At the PBE level, the (100) surface of Ag2CuSn (Pmn21) (9.2 Å film) shows a vacuum work function of 4.45 eV.
At the LDA level, an IrSbS(100) slab (Pmn2_1, No. 31) (7.7 Å thick film) shows a vacuum work function of 5.20 eV.
According to PBE+D3, a sheet of CuSnO2 (P4mm, No. 99) (1L) (remark: doubtful) has a vacuum work function of 5.07 eV.
According to PW91, an OsSe2(010) slab (Pnnm, No. 58) (14.9 Å thick film) has a vacuum work function of 4.95 eV.
At the optB88-vdW level, an ordered Zr0.2Ti0.8N(001) slab (Immm, No. 71) (7.6 Å thick film) shows a vacuum work function of 2.93 eV.
According to PBE, the (010) surface of orthorhombic PtSi (Pnma) (7.3 Å film) has a vacuum work function of 4.87 eV. Experimentally, PtSi (Pnma) has a work function of 5.4 eV (approximate mid-value of reported values).
At the r2SCAN level, a NbAsP(100) slab (C2/m, No. 12) (16.1 Å thick film) shows a vacuum work function of 4.77 eV.
According to PBEsol, the neutral Te vacancy (V_Te) (site 2 of 4) in a sheet of Sb4AsTe4Br (20-site supercell) (remark: doubtful) has a vacuum work function of 4.93 eV.
According to PBE, a fcc Cu(111) slab (22.6 Å thick film) has a vacuum work function of 4.87 eV. As measured, it has a work function of 4.94 eV (single crystal, (111) face, clean surface).
At the HSEsol level, a sheet of Sn2H (chlorine replacing the outermost hydrogen) (remark: doubtful: the step to a band edge, which was taken from another method's bands, may not hold here) shows a vacuum work function of 6.53 eV.
According to PBEsol, a theta-CuAl2(101) slab (I4/mcm, No. 140) (11.3 Å thick film) has a vacuum work function of 4.57 eV.
At the PBEsol level, an Ag3Pt(111) slab (Pm-3m, No. 221) (9.3 Å thick film) shows a vacuum work function of 4.94 eV.
At the PBE level, a (11-20) film of WHfC (~8 Å thick, outermost Hf replaced by V) shows a vacuum work function of 3.83 eV.
According to r2SCAN, an Al2NiCo(001) slab (P2_1, No. 4) (13.7 Å thick film) has a vacuum work function of 4.52 eV.
At the PBE level, a Fe2P-type Pt2Ge(10-10) slab (17.6 Å thick film) shows a vacuum work function of 5.00 eV.
According to PBEsol, an AlTi(11-20) slab (P-6m2, No. 187) (8.5 Å thick film) has a vacuum work function of 3.44 eV.